DFT results

formula & symmetry & system & method & remark & result \\
\hline
PdNi$_3$Cr$_3$ & P4/mmm, tetragonal & - & r2SCAN & - & density 8.40 g/cm^3; energy above the convex hull of competing phases 46 meV atom⁻¹; atomization energy per atom 4.07 eV/atom; density of states at the Fermi level 0.97 per eV per atom \\
SnMn$_7$ & Amm2, orthorhombic & - & r2SCAN & - & modulus of rigidity 51 GPa; Young's modulus of elasticity 124 GPa \\
monazite-type yttrium orthophosphate & - & - & r2SCAN & - & enthalpy of formation -3.26 eV/atom \\
NbFeO$_2$F$_4$ & P1, triclinic & - & r2SCAN+U+rVV10 & - & net magnetic moment μ 0.00 μB/atom \\
CrTiAs & P$\bar{6}$2m, hexagonal & (20$\bar{2}$1) slab, nonmagnetic calculation & PBEsol & - & surface energy 2.08 J m-2 \\
YMn2Co & R-3m & - & r2SCAN & - & density 6.31 g/cm^3; energy above the convex hull of competing phases 125 meV atom⁻¹; atomization energy per atom 3.87 eV/atom; density of states at the Fermi level 0.76 per eV per atom \\
Al$_2$CuPN$_4$ & I$\bar{4}$2m, tetragonal & - & r2SCAN, from the elastic constants & - & longitudinal sound velocity v$_l$ (polycrystalline average) 9.42 km/s; polycrystalline transverse sound velocity 5.29 km/s; Debye temperature (T$_D$) derived from the elastic tensor 806 K \\
Mn$_7$Mo$_2$Ti$_4$ & R$\bar{3}$m, rhombohedral & double counting: fixed, bands: pbesol, kelvin: 600 & PBEsol+DMFT at 600 K with a fixed double counting, paramagnetic & - & paramagnetic DMFT band gap 0.0 eV; DMFT mass enhancement 1.43; Sommerfeld parameter γ per f.u. in dynamical mean-field theory (DMFT) 69.6 mJ/(mol K²); largest screened local moment along one axis from paramagnetic DMFT 0.45 μ_B; maximum DMFT instantaneous local moment √⟨m_z²⟩ 2.03 μ_B \\
Ga (gallium) & P6/mmm, hexagonal & - & r2SCAN & - & net magnetic moment μ 0.00 μB/atom \\
Fe5PdSb4 & Cm & - & r2SCAN & the magnetic order is undecided & highest magnetic moment on any atom 3.23 μ_B; saturation magnetic polarisation J$_s$ 0.87 T; absolute spin polarisation at the Fermi level 21 % \\
Be8SiC5 & P-4m2 & - & HSE06 & - & computed band-gap energy 1.44 eV \\
LiK$_3$Ge$_4$ & Pnma, orthorhombic & - & HSE06 & - & computed minimum direct band gap 1.62 eV; computed band gap in the presence of spin-orbit coupling 1.59 eV; density 2.74 g/cm^3; energy above the convex hull of competing phases 12 meV atom⁻¹ \\
V3O4 & I4/mmm & - & r2SCAN & - & enthalpy of formation -2.48 eV/atom \\
Y$_2$Ge & I2$_1$2$_1$2$_1$, orthorhombic & - & r2SCAN & - & computed band-gap energy 0.00 eV \\
LaCu3AlTc3O12 & R-3 & - & r2SCAN+U & - & energy lowering from the trial's own spin structure to the most stable one found, whether collinear or non-collinear 16.2 meV per magnetic atom; energy gain of noncollinear order at fixed geometry 18.1 meV per magnetic atom; angle between the nearest non-collinear spins 125 degrees; energy gain of noncollinear order over the lowest collinear state 16.2 meV per magnetic atom; E(lowest coplanar or collinear) − E(noncoplanar) 0.0 meV per magnetic atom; ΔE = E(FM) − E(lowest order, noncollinear included) 173 meV per magnetic atom \\
ReTa$_2$Si & P4$_2$/nbc, tetragonal & (100) slab & r2SCAN & - & surface energy 2.94 J m-2 \\